According to r²SCAN, LaGe5 in Immm, #71 has a density of 6.56 g/cm³, an energy above competing phases of 115 meV/atom, a cohesive energy of 4.15 eV/atom and a states at Fermi level of 0.43 per eV per atom.
According to r²SCAN, Mg2NbN3 in P-1, #2 has a magnetic moment of 0.00 μB/atom.
At the PBEsol, for the best-conducting or the mean polarisation level, Sr2Pt in R-3m, #166 (wavelength: 633, thickness: 10) shows an energy of the lowest plasmon for the best-conducting or the mean polarisation of 6.73 eV.
At the r²SCAN level, HfRe2 in Fd-3m, #227 shows a volume of 17.1 Å³/atom.
According to PBEsol, with HSE06's band energies, CaMgSn2O6 in R3, #146 (carriers: electrons) has an electron mobility from full matrix elements, along the best axis of 220 cm²/(V s), an electron mobility in the basal plane, where the crystal is tetragonal, trigonal or hexagonal of 220 cm²/(V s), an electron mobility along c, where the crystal is tetragonal, trigonal or hexagonal of 160 cm²/(V s), a weighted electron mobility, the mobility times the density-of-states mass to the power 3/2 of 39 cm²/(V s), a momentum relaxation time of electrons of 39 fs and a size of the Seebeck coefficient with 10¹⁸ electrons per cm³, by that model of 310 μV/K.
According to PBEsol, Ac2Hg2TlGa5 in P-4m2 has a formation energy of -0.45 eV/atom.
According to r²SCAN, AgPb2HgO6 in Cmmm, #65 has a volume of 14.5 Å³/atom.
According to r²SCAN, TlSbS2 in R3, #146 has a hole mass in the heaviest direction of 0.83 mₑ, a density-of-states mass of the holes of 2.16 mₑ, a holes' distance to the next band at their edge of 0.24 eV, a holes' least distance to the next band, among the states near their edge of 0.01 eV and a greatest mass of either carrier in any direction of 0.83 mₑ.
At the r²SCAN+rVV10 level, Li2SbAsTe4 in Cm shows a density of 5.57 g/cm³, an energy above competing phases of 43 meV/atom and a cohesive energy of 2.83 eV/atom.
According to r²SCAN, at 0 K, by one route, SrTa2V2O11 in Cm has a spontaneous polarisation of 5.4 μC/cm².
According to r²SCAN+rVV10, Ta2O3(C2O4)2 in C2/m has a volume of 13.7 Å³/atom.
According to r²SCAN+rVV10, BPH2 in P3m1, #156 has a formation energy of -0.26 eV/atom.